Simulation summary

## Ag4GeSb3Te8 [R-3m], neutral Ge-on-Te antisite (next to 3 Ag and 3 Sb), 32-atom cell
optB86b-vdW results
near-Fermi-level density of states (DOS, window half-width ≈ 0.4 eV): 0.388 states/eV per atom

## YRuIn<sub>5</sub> [P4/mmm, tetragonal]
vdW-DF-C09 results
near-Fermi-level density of states (DOS, window half-width ≈ 0.4 eV): 0.418 states/eV per atom

## bct tin [I4/mmm, tetragonal], (001) facet, 16.9 Å thick film
MGGAC results
E<sub>vac</sub> − E<sub>F</sub>: 4.4 eV
experimental value: Sn (I41/amd): work function = 4.38 eV (clean surface in vacuum)

## ordered Cs<sub>0.5</sub>Rb<sub>0.5</sub>CuF<sub>3</sub> [I422, tetragonal]
PET-MAD-S 1.6 (machine-learned potential) results
B<sub>0</sub>: 40 GPa

## HfMn<sub>2</sub>P<sub>2</sub> [I4/mmm, tetragonal], (100) facet, 7.6 Å thick film
DFT (r2SCAN) results
remark: doubtful
near-Fermi-level density of states (DOS, window half-width ≈ 0.2 eV): 0.669 states/eV per atom
spin polarization near the Fermi level: -20.36 %
highest spin magnetic moment among all atomic sites: 3.215 μ_B

## PtPd<sub>2</sub>Ag<sub>3</sub> [P-3m1, trigonal], neutral Ag antisite on the Pt site (Ag<sub>Pt</sub>), 36-atom supercell, elemental reference states
optB86b-vdW results
remark: doubtful: it includes the strain energy of another functional's geometry
formation energy E<sub>f</sub>: -0.3 eV

## ordered TiPtGe<sub>0.25</sub>Si<sub>0.75</sub> [I-42m, tetragonal], neutral Ti antisite on the Pt site (Ti<sub>Pt</sub>), simulation box of 24 atoms
optB86b-vdW results
remark: doubtful: the moment doesn't fit the electron count, so bands are partly filled on this k-mesh
calculated E<sub>LUMO</sub> − E<sub>HOMO</sub>: 0.000 eV

## CaMg<sub>3</sub>Bi<sub>3</sub> [R-3, rhombohedral], neutral Mg-site vacancy (V<sub>Mg</sub>), 28-atom supercell, elemental reference states
DFT (r2SCAN) results
remark: doubtful: it includes the strain energy of another functional's geometry
formation energy E<sub>f</sub>: 1.5 eV

## Y<sub>2</sub>GaSi<sub>2</sub> [P4/mbm, tetragonal], Cu atom occupying a Ga lattice site (Cu<sub>Ga</sub>), 1-in-6 replacement
DFT (r2SCAN) results
remark: doubtful
ΔE<sub>sub</sub>: 0.1 eV

## ordered KNaS<sub>0.5</sub>Se<sub>0.5</sub> [P4mm, tetragonal]
SOGGA results
calculated largest spacing between adjacent energy levels near the Fermi level: 2.183 eV
calculated E<sub>LUMO</sub> − E<sub>HOMO</sub>: 2.183 eV

## In<sub>4</sub>Al<sub>2</sub>P<sub>3</sub>SbAs<sub>2</sub> [R3, rhombohedral]
hybrid DFT (HSE06) results
calculated band gap: 0.9 eV

## V3Ru2Fe2, (0001) film, about 12 Å thick (on the ordered crystal's own axes), with Cu for the outermost Fe
DFT-PBEsol results
mean nearest-neighbour (NN) spacing: 2.434 Å
vertical distance between the top and bottom atoms: 10.81 Å
nearest-neighbor distance between a substituted site and the rest of the film: 2.463 Å

## W<sub>3</sub>Si<sub>5</sub>C<sub>8</sub> [Cm, monoclinic], neutral W-site vacancy (V<sub>W</sub>) (site 3 of 3), 32-atom supercell, elemental reference states
PET-OMAD-S (machine-learned potential) results
formation energy E<sub>f</sub>: 1.8 eV

## Pd<sub>2</sub>Ge [I4/mmm, tetragonal], neutral Pd antisite on the Ge site (Pd<sub>Ge</sub>), palladium-rich, 24 atoms/cell
PET-MAD-S 1.6 (machine-learned potential) results
remark: doubtful: it relaxed to a cell whose proportions differ from the given one's by over 8%
formation energy E<sub>f</sub>: 0.8 eV

## YNi2CuGa4 [R-3m], (10-10) surface, 3.5 Å film
DFT (r2SCAN) results
mean nearest-neighbour (NN) spacing: 2.423 Å
slab thickness between the outermost nuclei: 4.267 Å
min. internuclear distance: 2.286 Å

## Pd2Te2SeS [P21], (100) surface, 6.1 Å film
DFT (r2SCAN) results
E<sub>vac</sub> − E<sub>CBM</sub>: 4.5 eV

## Mg2Zn4SSe5 [P3m1]
DFT (r2SCAN) results
ΔE<sub>f</sub>: -1.1 eV/atom

## stannite copper cadmium tin selenide [I-42m, tetragonal], Si atom occupying a Sn lattice site (Si<sub>Sn</sub>), doped with 12.5% silicon
hybrid DFT (HSE06) results
remark: doubtful: the k-mesh, or the interpolation on it, may be too coarse
calculated largest spacing between adjacent energy levels near the Fermi level: 0.770 eV
calculated E<sub>LUMO</sub> − E<sub>HOMO</sub>: 0.770 eV
experimental value: undoped Cu2CdSnSe4 (stannite, I-42m): band gap = 0.94 eV (300 K, direct, average or recommended value)

## MgZrPdAg [F-43m, cubic], (110) facet, 18.6 Å thick film
TM results
E<sub>vac</sub> − E<sub>F</sub>: 3.9 eV

## Co<sub>5</sub>Ni<sub>2</sub>Ge<sub>4</sub> [P3m1, trigonal], Pt atom occupying a Co lattice site (Pt<sub>Co</sub>) (next to 7 Co, 6 Ge and 1 Ni), 1-in-15 replacement
DFT-PBEsol results
remark: doubtful
net spin magnetisation per cell: 7.637 μ_B

## YMnC<sub>2</sub> [P6<sub>3</sub>/mmc, hexagonal], (11-20) facet, 6.7 Å thick film
DFT-PBEsol results
E<sub>vac</sub> − E<sub>F</sub>: 3.1 eV

## Hf<sub>4</sub>MoGe<sub>3</sub> [I4/mcm, tetragonal], (101) facet, 9.3 Å thick film
r²SCAN+SOC results
remark: doubtful: it includes the strain energy of another functional's geometry
specific surface energy: 1.9 J/m2

## TiNi<sub>2</sub>Al [P6<sub>3</sub>/mmc, hexagonal]
HISS results
near-Fermi-level density of states (DOS, window half-width ≈ 0.4 eV): 0.463 states/eV per atom

## AgCuAu2Sn2 [Cmme], (010) surface, 13.3 Å film
HSEsol results
near-Fermi-level density of states (DOS, window half-width ≈ 0.2 eV): 0.337 states/eV per atom

## MoRu<sub>3</sub>Ni<sub>2</sub> [Amm2, orthorhombic], (010) facet, 4.0 Å thick film
DFT-PBEsol results
specific surface energy: 3.1 J/m2

## A15 V<sub>3</sub>Pd, As atom occupying a Pd lattice site (As<sub>Pd</sub>), doped with 12.5% arsenic
mBEEF results
near-Fermi-level density of states (DOS, window half-width ≈ 0.4 eV): 1.111 states/eV per atom

## ordered Zr<sub>0.5</sub>Ti<sub>0.5</sub>As [P6<sub>3</sub>mc, hexagonal]
DFT (r2SCAN) results
near-Fermi-level density of states (DOS, window half-width ≈ 0.2 eV): 0.398 states/eV per atom

## BiGaO<sub>3</sub> [Cm, monoclinic], neutral Bi-site vacancy (V<sub>Bi</sub>), simulation box of 30 atoms
r²SCAN+D3(BJ)-ATM results
net spin magnetisation per cell: 1 μ_B
highest spin magnetic moment among all atomic sites: 0.226 μ_B

## Ba2AgAuAs2 [P-6m2], (11-20) surface, 4.5 Å film
r²SCAN+SOC results
remark: doubtful: it includes the strain energy of another functional's geometry
specific surface energy: 0.7 J/m2

## AuIn<sub>2</sub>Sn<sub>2</sub>Sb [R-3m, rhombohedral], (11-20) facet, 10.8 Å thick film
DFT-PBEsol results
remark: doubtful
near-Fermi-level density of states (DOS, window half-width ≈ 0.2 eV): 0.533 states/eV per atom

## LaGa<sub>6</sub> [P4/nbm, tetragonal]
DFT-PBEsol results
mean atomic volume: 20 A^3/atom

## Pt4CuAl3 [Fmmm], (100) surface, 7.9 Å film
DFT (r2SCAN) results
specific surface energy: 1.8 J/m2